Relaxed structures from a DFT study of Sn at the coincidence interface of Rh(111) with Ta-terminated WC-type TaN(0001)

They can include metastable forms and reference structures, such as a clean host or a free molecule. Learned potentials proposed many of the starting structures, and made any amorphous part.

A slab (N39Rh95SnTa52, net moment 3.8 μB), relaxed in r2SCAN with the first 42 atoms held:
187
Lattice="10.7495 0 0 -5.3747 9.3093 0 0 0 34.85" pbc="T T F"
N 0.803 2.876 13.643
N 3.677 3.555 13.647
N -1.272 5.027 13.647
N 1.627 5.719 13.626
N 4.501 6.427 13.643
N -0.423 7.855 13.643
N 2.477 8.576 13.647
N 10.725 0.002 13.669
N 2.876 0.699 13.669
N 5.783 1.403 13.678
N 8.663 2.167 13.678
N 6.561 4.279 13.678
N -3.345 7.148 13.669
Ta 4.581 0.181 15.133
Ta 7.5 0.917 15.143
Ta -0.427 1.738 15.133
Ta 2.408 2.373 15.134
Ta 5.281 3.034 15.143
Ta 8.224 3.897 15.143
Ta 0.376 4.587 15.11
Ta 3.234 5.202 15.11
Ta 6.103 5.931 15.133
Ta -1.661 6.716 15.134
Ta 1.272 7.369 15.11
Ta 4.135 8.069 15.134
Ta -3.747 8.822 15.115
Rh 1.627 5.719 17.247
Rh 1.612 1.021 17.314
Rh 0.365 3.272 17.317
Rh 3.107 3.513 17.302
Rh -1.023 5.542 17.302
Rh 4.377 5.85 17.317
Rh 0.139 8.036 17.317
Rh -2.434 8.082 17.314
Rh 2.798 8.104 17.302
Rh 5.704 8.055 17.314
Rh 9.627 0.943 17.37
Rh 4.24 1.18 17.37
Rh 7.139 5.726 17.37
Rh 6.875 1.106 17.512
Rh 8.373 3.261 17.512
Rh 5.757 3.482 17.512
Ta 4.521 0.229 6.504
Ta 7.415 0.946 6.505
Ta -0.44 1.661 6.504
Ta 2.454 2.376 6.503
Ta 5.349 3.093 6.505
Ta 8.241 3.809 6.505
Ta 0.386 4.525 6.5
Ta 3.282 5.241 6.5
Ta 6.175 5.957 6.504
Ta -1.681 6.674 6.503
Ta 1.214 7.391 6.5
Ta 4.108 8.107 6.503
Ta -3.748 8.822 6.505
N 2.868 0.705 7.97
N 5.762 1.422 7.971
N 8.656 2.139 7.971
N 0.8 2.854 7.968
N 3.695 3.569 7.968
N 6.588 4.287 7.971
N -1.269 5.003 7.968
N 1.627 5.719 7.964
N 4.522 6.436 7.968
N -3.335 7.152 7.97
N -0.441 7.868 7.968
N 2.455 8.585 7.968
N 5.349 9.301 7.97
Ta 4.522 0.228 9.37
Ta 7.417 0.946 9.371
Ta -0.44 1.663 9.37
Ta 2.455 2.376 9.367
Ta 5.348 3.092 9.371
Ta 8.241 3.81 9.371
Ta 0.386 4.526 9.363
Ta 3.281 5.241 9.363
Ta 6.174 5.957 9.37
Ta -1.682 6.674 9.367
Ta 1.215 7.391 9.363
Ta 4.109 8.107 9.367
Ta -3.748 8.822 9.37
N 2.87 0.704 10.811
N 5.765 1.421 10.812
N 8.655 2.143 10.812
N 0.8 2.855 10.804
N 3.696 3.566 10.805
N 6.585 4.285 10.812
N -1.272 5.005 10.805
N 1.627 5.719 10.796
N 4.521 6.435 10.804
N -3.337 7.151 10.811
N -0.44 7.867 10.804
N 2.458 8.588 10.805
N 5.349 9.303 10.81
Ta -0.439 1.67 12.25
Ta 2.456 2.373 12.246
Ta 0.384 4.53 12.235
Ta 3.279 5.237 12.235
Ta -1.685 6.675 12.246
Ta 1.219 7.39 12.235
Ta 4.111 8.11 12.246
Ta 4.528 0.224 12.25
Ta 7.423 0.948 12.256
Ta 5.347 3.086 12.256
Ta 8.236 3.815 12.256
Ta 6.167 5.955 12.25
Ta -3.748 8.822 12.251
Rh 0.277 0.277 19.592
Rh 2.965 0.301 19.592
Rh 5.603 0.267 19.64
Rh 8.29 0.278 19.633
Rh -1.012 2.579 19.64
Rh 1.668 2.636 19.598
Rh 4.335 2.671 19.633
Rh -2.365 4.9 19.634
Rh 0.314 4.92 19.6
Rh 2.976 4.982 19.6
Rh 5.669 5.005 19.64
Rh -1.062 7.226 19.599
Rh -3.732 7.271 19.593
Rh 1.592 7.257 19.6
Rh 4.278 7.297 19.598
Rh 7.003 2.617 19.715
Rh 0.308 1.826 21.8
Rh 2.976 1.843 21.801
Rh 5.645 1.841 21.834
Rh 8.353 1.828 21.834
Rh -1.038 4.149 21.81
Rh 1.644 4.165 21.796
Rh 4.321 4.195 21.809
Rh 7.01 4.18 21.835
Rh -2.402 6.492 21.801
Rh 0.275 6.483 21.797
Rh 2.966 6.51 21.796
Rh 5.66 6.522 21.801
Rh -3.747 8.823 21.8
Rh -1.083 8.81 21.8
Rh 1.601 8.814 21.809
Rh 4.312 8.824 21.801
Rh 1.633 1.062 24.02
Rh 4.32 1.062 23.993
Rh 7.004 1.061 24.012
Rh 9.694 1.068 23.994
Rh 0.294 3.39 24.006
Rh 2.975 3.392 24.003
Rh 5.659 3.397 24.012
Rh 8.354 3.393 24.012
Rh -1.058 5.718 24.004
Rh 1.63 5.72 23.996
Rh 4.316 5.728 24.006
Rh 7.003 5.719 23.993
Rh -2.405 8.046 24.02
Rh 0.281 8.042 24.006
Rh 2.973 8.048 24.004
Rh 5.663 8.051 24.021
Rh 0.296 0.286 26.211
Rh 2.966 0.283 26.21
Rh 5.652 0.291 26.178
Rh 8.355 0.293 26.178
Rh -1.056 2.609 26.179
Rh 1.632 2.61 26.192
Rh 4.316 2.608 26.176
Rh 7.003 2.617 26.192
Rh 0.284 4.943 26.182
Rh 2.975 4.943 26.182
Rh 5.665 4.949 26.178
Rh -2.41 4.95 26.178
Rh -3.747 7.281 26.211
Rh -1.066 7.273 26.192
Rh 1.627 7.273 26.182
Rh 4.321 7.277 26.192
Rh 5.658 1.836 28.337
Rh 8.358 1.839 28.336
Rh -1.057 4.168 28.341
Rh 1.634 4.172 28.339
Rh 4.321 4.167 28.341
Rh 7.006 4.176 28.337
Rh 0.291 6.492 28.34
Rh 2.973 6.496 28.338
Rh 1.632 8.824 28.341
Rh 0.273 1.894 28.359
Rh 2.996 1.89 28.361
Rh -2.368 6.455 28.36
Rh 5.627 6.456 28.36
Rh -1.002 8.813 28.359
Rh 4.269 8.815 28.36
Sn -3.743 8.824 28.694

A slab (N39Rh95SnTa52, net moment 7.8 μB), relaxed in r2SCAN with the first 42 atoms held:
187
Lattice="10.7495 0 0 -5.3747 9.3093 0 0 0 34.85" pbc="T T F"
N 0.803 2.876 13.643
N 3.677 3.555 13.647
N -1.272 5.027 13.647
N 1.627 5.719 13.626
N 4.501 6.427 13.643
N -0.423 7.855 13.643
N 2.477 8.576 13.647
N 10.725 0.002 13.669
N 2.876 0.699 13.669
N 5.783 1.403 13.678
N 8.663 2.167 13.678
N 6.561 4.279 13.678
N -3.345 7.148 13.669
Ta 4.581 0.181 15.133
Ta 7.5 0.917 15.143
Ta -0.427 1.738 15.133
Ta 2.408 2.373 15.134
Ta 5.281 3.034 15.143
Ta 8.224 3.897 15.143
Ta 0.376 4.587 15.11
Ta 3.234 5.202 15.11
Ta 6.103 5.931 15.133
Ta -1.661 6.716 15.134
Ta 1.272 7.369 15.11
Ta 4.135 8.069 15.134
Ta -3.747 8.822 15.115
Rh 1.627 5.719 17.247
Rh 1.612 1.021 17.314
Rh 0.365 3.272 17.317
Rh 3.107 3.513 17.302
Rh -1.023 5.542 17.302
Rh 4.377 5.85 17.317
Rh 0.139 8.036 17.317
Rh -2.434 8.082 17.314
Rh 2.798 8.104 17.302
Rh 5.704 8.055 17.314
Rh 9.627 0.943 17.37
Rh 4.24 1.18 17.37
Rh 7.139 5.726 17.37
Rh 6.875 1.106 17.512
Rh 8.373 3.261 17.512
Rh 5.757 3.482 17.512
Ta 4.521 0.229 6.504
Ta 7.415 0.946 6.505
Ta -0.44 1.661 6.504
Ta 2.454 2.376 6.503
Ta 5.349 3.093 6.505
Ta 8.241 3.809 6.505
Ta 0.386 4.525 6.5
Ta 3.282 5.241 6.5
Ta 6.175 5.957 6.504
Ta -1.681 6.674 6.503
Ta 1.214 7.391 6.5
Ta 4.108 8.107 6.503
Ta -3.748 8.822 6.505
N 2.868 0.705 7.97
N 5.762 1.422 7.971
N 8.656 2.139 7.971
N 0.8 2.854 7.968
N 3.695 3.569 7.968
N 6.588 4.287 7.971
N -1.269 5.003 7.968
N 1.627 5.719 7.964
N 4.522 6.436 7.968
N -3.335 7.152 7.97
N -0.441 7.868 7.968
N 2.455 8.585 7.968
N 5.349 9.301 7.97
Ta 4.522 0.228 9.37
Ta 7.417 0.946 9.371
Ta -0.44 1.663 9.37
Ta 2.455 2.376 9.367
Ta 5.348 3.092 9.371
Ta 8.241 3.81 9.371
Ta 0.386 4.526 9.363
Ta 3.281 5.241 9.363
Ta 6.174 5.957 9.37
Ta -1.682 6.674 9.367
Ta 1.215 7.391 9.363
Ta 4.109 8.107 9.367
Ta -3.747 8.822 9.37
N 2.87 0.704 10.811
N 5.765 1.421 10.813
N 8.655 2.143 10.812
N 0.8 2.855 10.804
N 3.696 3.566 10.805
N 6.585 4.285 10.813
N -1.272 5.005 10.805
N 1.627 5.719 10.796
N 4.521 6.435 10.804
N -3.337 7.151 10.811
N -0.44 7.867 10.804
N 2.458 8.588 10.805
N 5.349 9.303 10.811
Ta -0.439 1.67 12.25
Ta 2.456 2.373 12.246
Ta 0.384 4.53 12.235
Ta 3.279 5.237 12.235
Ta -1.685 6.675 12.246
Ta 1.219 7.391 12.235
Ta 4.111 8.11 12.246
Ta 4.528 0.224 12.25
Ta 7.423 0.948 12.256
Ta 5.347 3.086 12.256
Ta 8.236 3.815 12.256
Ta 6.167 5.955 12.25
Ta -3.748 8.822 12.251
Rh 0.276 0.277 19.596
Rh 2.967 0.301 19.588
Rh 5.604 0.263 19.64
Rh 8.29 0.275 19.632
Rh -1.01 2.58 19.638
Rh 1.668 2.638 19.597
Rh 4.331 2.668 19.636
Rh -2.362 4.901 19.634
Rh 0.314 4.92 19.603
Rh 2.974 4.982 19.601
Rh 5.666 5.008 19.641
Rh -1.061 7.225 19.602
Rh -3.73 7.27 19.588
Rh 1.592 7.256 19.603
Rh 4.277 7.296 19.597
Rh 7.008 2.612 19.704
Rh 0.304 1.826 21.802
Rh 2.987 1.849 21.79
Rh 5.649 1.843 21.83
Rh 8.342 1.833 21.82
Rh -1.04 4.148 21.814
Rh 1.643 4.165 21.8
Rh 4.325 4.192 21.812
Rh 7.01 4.175 21.829
Rh -2.402 6.487 21.805
Rh 0.275 6.483 21.801
Rh 2.966 6.51 21.801
Rh 5.663 6.51 21.791
Rh -3.746 8.822 21.792
Rh -1.08 8.813 21.804
Rh 1.602 8.816 21.814
Rh 4.31 8.826 21.804
Rh 1.655 1.074 23.99
Rh 4.317 1.059 24.011
Rh 7 1.062 24.013
Rh 9.683 1.074 23.99
Rh 0.295 3.386 24.013
Rh 2.98 3.395 24.004
Rh 5.66 3.396 24.016
Rh 8.351 3.395 24.014
Rh -1.057 5.717 24.01
Rh 1.632 5.718 24.002
Rh 4.314 5.722 24.008
Rh 7.003 5.723 24.011
Rh -2.407 8.046 24.018
Rh 0.282 8.04 24.012
Rh 2.975 8.049 24.011
Rh 5.661 8.029 23.99
Rh 3.008 0.286 26.211
Rh 5.659 0.286 26.195
Rh 8.312 0.286 26.205
Rh -1.073 2.648 26.205
Rh 1.65 2.647 26.207
Rh 4.32 2.617 26.193
Rh 7.001 2.618 26.193
Rh -2.401 4.946 26.195
Rh 0.287 4.947 26.197
Rh 2.972 4.945 26.194
Rh 5.66 4.941 26.194
Rh -3.729 7.243 26.212
Rh 4.296 7.241 26.207
Rh -1.057 7.267 26.2
Rh 1.624 7.268 26.197
Sn 0.287 0.29 26.25
Rh 5.665 1.841 28.348
Rh 4.322 4.167 28.348
Rh 7.005 4.166 28.348
Rh 2.977 1.838 28.361
Rh 8.355 1.838 28.359
Rh 0.291 1.875 28.415
Rh -1.059 4.173 28.359
Rh 1.638 4.175 28.358
Rh -2.397 6.486 28.364
Rh 0.288 6.493 28.353
Rh 2.971 6.489 28.359
Rh 5.661 6.497 28.361
Rh -3.715 8.806 28.42
Rh -1.046 8.819 28.363
Rh 1.624 8.822 28.36
Rh 4.291 8.807 28.418
